Computed values

| crystal | space group | system | functional | remark | surface energy [J/m²] |
|---|---|---|---|---|---|
| perite BiPbO2Cl | - | (130) face | r2SCAN | - | 0.37 |
| Co2GaGe2 | P-3m1 | (10-10) surface, no spin | PBEsol | - | 1.43 |
| Ir2TaTi3O | Fd-3m | (111) face | r2SCAN | - | 2.44 |
| CaLaGaO4 | Pnma | (121) surface | r2SCAN | - | 1.06 |
| SnCdAg2Se4 | I-4 | (110) face | r2SCAN+rVV10 | may be polar | 0.53 |
| Ga3CuO6 | Cm | (40-1) face | r2SCAN+U | may be polar | 1.07 |
| SnLiNaTe2 | Pnma | (001) face | r2SCAN+rVV10 | - | 0.29 |
| Sr3NaSiS3 | P-1 | (1-10) face | r2SCAN | - | 0.40 |
| TaP (tantalum phosphide) | P6_3/mmc | (10-12) face | r2SCAN | - | 2.06 |
| GeSi | Pnma | (010) surface | r2SCAN+rVV10 | - | 1.40 |
| Tl2Si2O7 | C2/m | (110) surface | r2SCAN | - | 0.76 |
| AlRe5WV3 | I4/mmm | (116) face | r2SCAN | - | 3.58 |
| γ-Ni31Si12 | - | (10-12) face, non-spin-polarized | r2SCAN | - | 2.25 |
| Nb5S4 | I4/m | (110) face | r2SCAN | - | 0.91 |
| alpha-InCl | P213 | (100) surface | r2SCAN+rVV10 | perhaps lowered by a distortion | 0.24 |
| Os2Re3ZrSc2 | R-3m | (0001) face | r2SCAN | - | 2.62 |